We ran transition-state theory on r²SCAN+rVV10 (no better than guessing on published processes) on the initial uptake of (2,4-dimethylpentadienyl)(ethylcyclopentadienyl)ruthenium after the inhibitor acetic acid (100 Pa; a full layer wherever it stays) on bare Ru(0001) vs. methylated a-SiO2 as a SiOCH model (2.8 nm⁻² Si-CH3, 1.4 nm⁻² OH) (precursor gas at 10 Pa) (remark: this method missed its lab check on sticking probabilities; first steps on ideal surfaces, not a film's selectivity; one patch of a glass that a learned potential made; the slab may have a lower form; this approach missed its lab check on selectivity; uptake on Ru(0001) is rough; uptake on SiOCH may be too low) and found that its log10 of the relative uptake rate on Ru(0001) versus SiOCH at 150 °C is -20.7, its log10 of the relative uptake rate on Ru(0001) versus SiOCH at 250 °C is -17.9 and its log10 of the relative uptake rate on Ru(0001) versus SiOCH at 350 °C is -15.7.